Within DFT (r2SCAN), Sc$_2$Rh$_3$Si$_5$ in No. 72 is found to have an E$_f$ of -0.91 eV/atom.
Within DFT (r2SCAN), Na3Ho2BiO6 in C2/m is found to have an E$_f$ of -2.53 eV/atom.
NaRhUSe$_3$ in No. 63 was studied in DFT (r2SCAN), where its E$_f$ equals -1.15 eV/atom.
LaYCr2O8 in I-4m2 was studied in r²SCAN+U, where its E$_f$ equals -2.77 eV/atom.
Within DFT (r2SCAN), Ta2VFe in P4/mmm is found to have an E$_f$ of -0.05 eV/atom.
Sn$_3$Te$_4$ in No. 12 was studied in r²SCAN+rVV10, where its E$_f$ equals -0.25 eV/atom.
Ir$_4$InBi$_{12}$ in No. 204 was studied in r²SCAN+rVV10, where its E$_f$ equals -0.05 eV/atom.
Y5PtCu4 in P4/mmm was studied in DFT (r2SCAN), where its E$_f$ equals -0.43 eV/atom.